Crystal & Symmetry & System & Functional & Remark & net magnetization [μB per atom] & observed \\
\hline
Bi$_{2}$MnCa & I$\bar{4}$m2 & [100] axis strained uniaxially by +1.5% & DFT-PBE & - & 0.00 & - \\
CrWSr$_{2}$O$_{6}$ & Fmmm & - & DFT-r2SCAN & - & 0.00 & - \\
FePdKF$_{5}$ & Imma & - & DFT-r2SCAN & - & 0.00 & - \\
Co2PdPtNi2 & P3m1 & +1.6% uniaxial strain along [0001] & DFT-PBEsol & - & 0.92 & - \\
Mn$_{3}$FeSi$_{4}$ & R3 & - & DFT-PBEsol & - & 0.34 & - \\
NiPt & Imm2 & - & DFT-PBEsol & - & 0.47 & NiPt (disordered, Fm-3m): saturation moment per atom = 0.25 μB (disordered, vibrating sample magnetometer) \\
Pd$_{6}$FeMn & Fm$\bar{3}$m & under biaxial strain of +1.5% in the (001) plane & DFT-PBE & - & 1.11 & - \\
MoVS$_{2}$Se$_{2}$ & P3m1 & - & optB88-vdW & - & 0.13 & - \\
NdOCl & Cmme & - & DFT-PBEsol & - & 0.00 & - \\
Ni$_{5}$Co$_{4}$Fe$_{2}$Mn & Pmmm & [001] axis strained uniaxially by +3.6% & DFT-PBEsol & - & 1.39 & - \\
VMo$_{2}$WSe$_{8}$ & P$\bar{6}$m2 & - & DFT-PBEsol & - & 0.07 & - \\
body-centered cubic nickel & - & - & WC & - & 0.54 & Ni (bcc, Im-3m): saturation moment per atom = 0.52 μB (film under 3.5 nm thick on GaAs(001)) \\
Fe4Co3Ni & Pmm2 & +2% biaxial strain in the (010) plane, other dimensions held & DFT-PBEsol & - & 1.94 & - \\
FeBa$_{3}$N$_{3}$ & P6$_{3}$/m & - & DFT-HSE06 & - & 0.00 & - \\
Sr$_{2}$GeMnO$_{6}$ & P$\bar{3}$m1 & - & PBEsol0 & not the ground state & 0.30 & - \\
FeMnMo$_{4}$B$_{4}$ & P4/m & - & DFT (LDA) & - & 0.34 & - \\
CoAl3 & R-3m & - & DFT-PBEsol & - & 0.13 & - \\
Sn$_{3}$NiRbO$_{8}$ & Cm & - & PBE+U & - & 0.08 & - \\
RbSi$_{3}$VO$_{9}$ & P$\bar{6}$c2 & - & DFT-r2SCAN & - & 0.00 & - \\
FeSbCl & Pmn2$_{1}$ & same cell size and shape as FeBiCl & DFT (LDA) & - & 0.84 & - \\
titanium(III) oxyfluoride & R$\bar{3}$m & under biaxial strain of -0.5% in the (0001) plane & DFT-PBEsol & - & 0.33 & - \\
Sc$_{4}$MnMgSe$_{8}$ & F$\bar{4}$3m & - & DFT-PBEsol & - & 0.36 & - \\
NiCo$_{8}$Nb$_{2}$Ta & Pmm2 & - & DFT-PBEsol & - & 0.29 & - \\
MnNiCl4 & Cmmm & +2.25% shear strain between [001] and [010] & DFT-HSE06 & - & 0.50 & - \\